Computed values

r2SCAN+rVV10 with HSE06 band edges run on ErMg(100)/cubic GeTe(100) interface (remark: this method failed a lab check: a barrier's change between two metals on one substrate; 4f levels left out) finished: electron Schottky barrier = 0.38 eV, hole Schottky barrier = -0.09 eV
r2SCAN with HSE06 band edges run on Zr5Si3–CdTe(001) interface (remark: this method failed a lab check: a barrier's change between two contacts on one III–V crystal; this method failed a lab check: a barrier's change between two nitrides or other such compounds on Si or Ge) finished: electron Schottky barrier = 0.35 eV, hole Schottky barrier = 0.89 eV
a dielectric-dependent hybrid + spin-orbit coupling run on BaTiO3/K0.5Na0.5SbO3 on SrTiO3(001) finished: valence-band edge of BaTiO3 above that of K0.5Na0.5SbO3 = 0.927 eV, calculated energy gap of BaTiO3 = 3.203 eV, calculated energy gap of K0.5Na0.5SbO3 = 2.540 eV
a dielectric-dependent hybrid + spin-orbit coupling run on KTaO3/K0.5Na0.5NbO3 heterojunction, pseudomorphic on K0.5Na0.5NbO3(001) finished: valence-band edge of KTaO3 above that of K0.5Na0.5NbO3 = -0.207 eV, calculated energy gap of KTaO3 = 3.822 eV, calculated energy gap of K0.5Na0.5NbO3 = 3.067 eV